## FeCl2F6 (space group R-3)
SCAN+rVV10 results
average DOS within approximately ±0.2 eV of the Fermi level: 0.595 states/eV per atom
near-E_F spin polarization: 99.99 %
maximum local spin moment: 2.373 Bohr magnetons

## Lu2Cu2S5 (space group P4_2/m)
HSE06 results
enthalpy of formation: -1.14 eV per atom

## Cu2NbVO6 (space group R3), -1.5% uniaxial deformation along [0001]
WC results
remark: doubtful
direction-averaged hole mass m_h (harmonic mean): 2.804 m0

## ordered Cu2Cd0.5Hg0.5SnSe2Te2 (space group Amm2)
HSE06 results
calculated energy band gap: 0.30 eV

## nine-layer rhombohedral BaRuO3, -1% isotropic strain within the (0001) plane
MS1 results
calculated energy band gap: 0.00 eV

## TaS2, nanosheet, in-plane uniaxial ε = -1.2%, ⊥ shortest lattice translation
PBEsol results
calculated energy band gap: 0.00 eV

## ZnIn2GeO6 (space group R3)
r2SCAN results
conduction-band effective mass: 0.21 m0

## C16H6S6 (space group C2/c), at 1 GPa
DD-r²SCANH results
calculated energy band gap: 2.46 eV

## Mn5Mo2 (space group I4/mmm)
PBEsol results
remark: doubtful
elastic stiffness c13: 154.1 GPa
elastic stiffness c33: 340.5 GPa
elastic stiffness c44: 96.61 GPa
maximum local spin moment: 2.393 Bohr magnetons
Poisson's ratio (Hill): 0.295
aggregate compressional wave velocity V_P: 5.299 km s⁻¹

## Ti5V2 (space group R-3m)
r2SCAN results
volume per atom: 16.2 Å³ per atom

## TaRu (space group P4/mmm)
HSE06 results
average DOS within approximately ±0.2 eV of the Fermi level: 0.662 states/eV per atom
⟨v_F⟩: 7.544 10⁵ m/s

## Cs2LiLuI6 (space group P4/mmm), P4/mmm-ordered, unlike-pair fraction 33%
SevenNet-0 (machine-learned potential) results
volume per atom: 45.1 Å³ per atom

## Mn2CuNiSe4 (space group P-42m)
mBEEF results
remark: doubtful: it includes the strain energy of another functional's geometry
enthalpy of formation: -0.43 eV per atom

## Mg4SeSTe2 (space group P1)
r2SCAN results
calculated energy band gap: 2.48 eV

## MoPdSi (space group Pnma)
MACE-MPA-0 (machine-learned potential) results
remark: doubtful: it relaxed to a cell whose proportions differ from the given one's by over 8%
modulus of rigidity (Hill average): 83.53 GPa
Young's modulus E in the Hill approximation: 224.1 GPa
Poisson's ratio (Hill): 0.341
aggregate compressional wave velocity V_P: 6.142 km s⁻¹
polycrystalline transverse sound velocity: 3.015 km s⁻¹
Debye temperature (elastic): 419.4 K

## MgHfPd2 (space group Cmmm)
PET-MAD-S 1.6 (machine-learned potential) results
modulus of rigidity (Hill average): 38.45 GPa
Young's modulus E in the Hill approximation: 102.5 GPa
Poisson's ratio (Hill): 0.333
aggregate compressional wave velocity V_P: 3.937 km s⁻¹
polycrystalline transverse sound velocity: 1.970 km s⁻¹
Debye temperature (elastic): 253.8 K

## CuAu5Ga2Bi2 (space group P3m1)
PET-OMat-S (machine-learned potential) results
lowest zone-centre optic mode frequency (negative when imaginary): 10.92 cm⁻¹

## Ba4CuO5 (space group I4/m)
PBEsol results
net magnetic moment μ: 0.10 μB per atom

## LiLa2TaO6 (space group P21/c), at 12 GPa
r2SCAN results
volume per atom: 11.7 Å³ per atom

## Mg4Sc5Ni (space group P4/mmm)
OFR2 results
remark: doubtful: it includes the strain energy of another functional's geometry
enthalpy of formation: -0.13 eV per atom

## Tl4WO5 (space group I4)
SevenNet-l3i5 (machine-learned potential) results
remark: doubtful
volume per atom: 19.4 Å³ per atom

## ZnMoF6 (space group R-3)
r2SCAN results
maximum local spin moment: 1.720 Bohr magnetons

## PbTiAs2O8 (space group C2/m)
TASK results
calculated energy band gap: 3.37 eV

## Ca2PbCl6 (space group P-31m)
r²SCAN+D3(BJ) results
volume per atom: 28.7 Å³ per atom

## IrRuZnGa (space group F-43m), -1% isotropic strain within the (110) plane
CHGNet 0.3.0 (machine-learned potential) results
volume per atom: 13.8 Å³ per atom

## TaCoNi (space group Cmcm)
PBEsol results
K_0: 253 GPa

## Ta2VO6 (space group P42/mnm), +2% biaxial strain in the (100) plane, other dimensions held
r2SCAN results
remark: not the ground state
maximum local spin moment: 2.501 Bohr magnetons
ΔE vs. the undeformed cell: 12.79 meV/atom
avg. in-plane stress (+ = tension): 8.839 GPa

## Ag9Zn (space group P4/m)
r2SCAN results
mass per unit volume: 10.12 g/cc
mean nearest-neighbour (NN) spacing: 2.842 angstrom
mean distance d_avg of the 12 nearest atoms from the Zn site: 2.862 angstrom

## V5W2 (space group I4/mmm)
PET-OMat-S (machine-learned potential) results
K_0: 202 GPa

## Ru3RhPt2 (space group P3m1)
PBEsol+DMFT results
largest paramagnetic-state d-shell local moment at long times: 0.145 Bohr magnetons
maximum instantaneous local moment of a d shell: 1.597 Bohr magnetons
ratio of the quasiparticle effective mass to the band mass: 1.130

## BaLaO6I (space group P312)
LC-ωPBE results
calculated energy band gap: 9.22 eV

## C4O2Se4 (space group P2_1/c)
HSE06+D3 results
calculated energy band gap: 3.50 eV